Computed values

isolated Ca atom on defective free-standing ML GaS (one V_S, upper face), at the site where it settles coming from above by r2SCAN+rVV10 => Bader charge of Ca 1.49 e, Hirshfeld moment of Ca 0.00 μB, net spin moment 0.0 μB, shortest Ca-S distance 2.56 Å, shortest Ca-Ga distance 2.85 Å
tantalum(IV) carbide in Fm-3m, Ca diffusing by the vacancy mechanism, replacing tantalum, with a tantalum-site vacancy as its partner by DFT (r2SCAN) => Bader charge of Ca (at the transition state) 1.28 e, magnetic moment of Ca (at the transition state) 0 μB, relaxation volume (at the transition state) 12.0 Å³, shortest Ca-C distance (at the transition state) 2.31 Å